intermediate in the aqueous cleavage of the Ge-Ge bond of Ge(GeH3)(OH)2-GeH3 (a cluster model of germanium) by HF, 1 further explicit water, etchant at 1 mol/L, direct path with no adduct; at this point: with the bond broken and a new group on the center; ωB97M-V/SMD//B3LYP-D4; central Ge atomic charge (IAO) 1.40 e; IAO charge on the leaving Ge -0.34 e; Ge-F WBO (newly formed bond) 0.61
hydroxylated β-Ga₂O₃(010) surface (5.8 terminal OH nm⁻², 5.8 bridging OH nm⁻²), reaction O-GaEt2* + O3 → O-GaEt(CH2CH2-OOOH)* (oxidant's insertion; following O-H* + GaEt3 → O-GaEt2* + C2H6; the grafted Ga is bonded to one O and one OH of the surface), 1.37 nm² surface cell; r2SCAN+rVV10 (remark: not checked against measurements; a higher saddle may lie on the way; a lower path may exist; one determinant describes ozone poorly); apparent barrier referenced to separated reactants -0.15 eV; reverse reaction barrier 2.06 eV
amorphous In-Zn oxide (In:Zn = 1:3), In atom (bonded to 6 O; 3.07 Å from the defect) at interstitial H (charge +1; as a hydroxyl; nearest metals Zn at 2.4 Å, Zn at 2.4 Å, Zn at 2.6 Å, Zn at 2.6 Å and In at 2.6 Å); r²SCAN (remark: not checked against measurements; a learned potential made the glass; without the cell's charged background, about 0.2 eV higher per unit of positive charge; with the core hole its sign may differ); initial-state In 1s core-level binding energy shift relative to the In average in the defect-free film 0.19 eV; In 1s binding energy shift in the initial-state approximation, relative to the same atom without the defect -0.02 eV
clean, distorted cubic TaN(100) surface, surface Ta atom (bonded to 5 N, and to F of the adsorbate; 0.5 Å below the adsorbate-free surface's top heavy atom; one of 2 alike) beside reacted CF2 (split into C (on N and Ta) and 2 × F (on Ta)), adsorbed at a surface density of 0.65 × 10¹⁴ per cm²; r2SCAN on r2SCAN+rVV10 geometries (remark: the thin slab distorts; the surface is metastable, as it has a lower form; other products may be lower); Bader atomic charge q(Ta) in the electronic ground state 2.20 e; Bader charge of Ta with the core hole (hole charge included) 1.70 e; peak-to-peak variation of the initial-state tantalum 4f7/2 shift among like atoms 0.05 eV
rutile GeO2 (space group P42/mnm), Cd on Ge's site, charge 0, spin 1, about D2h symmetry, nucleus: Ge with 6 O at 1.84 to 1.93 Å, 2.94 Å from the atom with the most spin, mean of 2 alike; HSE06 (remark: the isotropic part lacks core polarization); isotropic hyperfine coupling A_iso of the ⁷³Ge nucleus 7.34 MHz; ⁷³Ge anisotropic hf coupling A_aniso (A∥ = A_iso + 2A_aniso) -0.01 MHz
a-InGaZnO (In:Ga:Zn = 3:2:1), Ga atom (bonded to 5 O; 3.93 Å from the defect) at an O vacancy holding one H (charge +1; as H on metal; the missing O was bonded to 2 In and 2 Ga; nearest metals Ga at 1.8 Å, Ga at 2.1 Å, In at 2.5 Å, In at 2.6 Å and In at 3.6 Å); r²SCAN (remark: not checked against measurements; a learned potential made the glass; without the cell's charged background, about 0.2 eV higher per unit of positive charge; with the core hole its sign may differ); initial-state Ga 1s core-level binding energy shift relative to the Ga average in the defect-free film -0.03 eV; Ga 1s binding energy shift in the initial-state approximation, relative to the same atom without the defect 0.06 eV
perovskite BaZrO3 with 1 Y for Zr and 1 interstitial H in 8 formula units, lowest arrangement found, stress-free, space group P1; r2SCAN+rVV10 (remark: not checked against measurements); fraction of O character at the top of the valence band 0.98; relative contribution of Zr orbitals to the CB edge 0.89; relative contribution of Ba orbitals to the CB edge 0.06; relative contribution of O orbitals to the CB edge 0.05
calcium- and hafnium-codoped wurtzite AlN, with 16.7% and 16.7% of cation sites occupied, respectively, (0001) epitaxial film, +2% biaxial strain, alloy modeled by one Al₃₂Ca₈Hf₈N₄₈ SQS, polarization reversal of 48 formula units along the lowest path found without constraints; LDA (remark: not checked against measurements); switching barrier Eb 37.9 meV per formula unit
bare InP(110), reaction In(CH3)3(g) → In(CH3)2* + CH3* (dissociative adsorption; In(CH3)2 goes to the P atom and CH3 to the In atom) at two bonded surface atoms (bare In and bare P), 1.47 nm² supercell; r2SCAN+rVV10 (remark: not checked against measurements); E_ads before reaction (negative = bound) -1.41 eV
transition state in the aqueous cleavage of the Ti-O bond of Ti(OSiH3)2(OH)-OSiH3 (a cluster model of a silicate of Ti) by acid hydrolysis with H3O⁺, 3 further explicit waters, etchant at 1 mol/L, hydrolysis; at this point: Ti-O breaks; B3LYP-D4/C-PCM; interatomic distance r(Ti-O) for the bond to the departing group 2.998 Å; imaginary frequency magnitude 39 cm-1
gaseous CH2OMe, name: methoxymethyl radical; binary-encounter-Bethe (BEB) theory on G0W0 levels//ωB97X-D3(BJ) (remark: not checked against measurements); total electron-impact ionization cross section at 8 eV 0.0251 Å²; total electron-impact ionization cross section at 10 eV 0.221 Å²; total electron-impact ionization cross section at 12 eV 0.409 Å²; total electron-impact ionization cross section at 15 eV 0.964 Å²; total electron-impact ionization cross section at 20 eV 2.38 Å²; total electron-impact ionization cross section at 30 eV 4.79 Å²
a shorted capacitor of wurtzite Al0.67Sc0.33N (0001) between W(110) electrodes, 8 cation planes thick, ordered alloy with zigzag chains of the rarer cation, bcc W strained to fit the film, abrupt single-domain model, with 1/3 N added for each outermost cation at its top interface, polarized toward the top interface, planes counted from the interface that the polarization points away from; r2SCAN+rVV10 (remark: not checked against measurements); mean net Bader charge on the cations of cation layer 1 2.18 e; mean net Bader charge on the cations of cation layer 2 2.22 e; mean net Bader charge on the cations of cation layer 3 2.22 e; mean net Bader charge on the cations of cation layer 4 2.22 e; mean net Bader charge on the cations of cation layer 5 2.22 e; mean net Bader charge on the cations of cation layer 6 2.22 e